Computed values

La₂PdPt₄Al₃ (P4̄m2) / DFT-r2SCAN / unscreened plasma energy of free electrons 3.63 eV / least unscreened plasma energy over polarisations 3.02 eV / lowest plasmon 13.08 eV / plasmonic quality −ε1/ε2 at 633 nm 0.39 / sunlight absorbed by an opaque piece 40 % / daylight through a 10 nm film 33 %
Au3Zn5 (C2/m) / DFT-r2SCAN / unscreened plasma energy of free electrons 5.32 eV / least unscreened plasma energy over polarisations 5.16 eV / lowest plasmon 11.56 eV / plasmonic quality −ε1/ε2 at 633 nm 0.63 / sunlight absorbed by an opaque piece 26 % / daylight through a 10 nm film 12 %
Ca₃CuAu₆Ge₄ (Imm2) / DFT-r2SCAN / unscreened plasma energy of free electrons 3.74 eV / least unscreened plasma energy over polarisations 2.79 eV / lowest plasmon 12.73 eV / plasmonic quality −ε1/ε2 at 633 nm 0.05 / sunlight absorbed by an opaque piece 42 % / daylight through a 10 nm film 25 %
CaPdAl (P6̄2m) / DFT-r2SCAN / unscreened plasma energy of free electrons 4.44 eV / least unscreened plasma energy over polarisations 3.49 eV / lowest plasmon 12.61 eV / plasmonic quality −ε1/ε2 at 633 nm 0.88 / sunlight absorbed by an opaque piece 35 % / daylight through a 10 nm film 42 %